We ran r²SCAN on Cl substituting for Al at the Σ3 (112)[1-10] symmetric tilt grain boundary in CsCl-type RuAl (substituting for Al 1.4 Å from the boundary plane, one solute atom per 0.87 nm²) (remark: not checked against measurements; the host has moments that may be an artifact) and found that its segregation energy from a substitutional site in bulk RuAl (negative if bound) is -0.87 eV.